ilmenite-type ZnGeO3 was studied in PET-OMAD-S (machine-learned potential), where its average volume per atom equals 9.9 Å³/atom.
Within PET-OMat-S (machine-learned potential), cubic AcSCl (space group F-43m, No. 216) (+1% (111) biaxial strain) (remark: without LO-TO splitting) is found to have a highest Γ-point phonon frequency of 209 cm-1.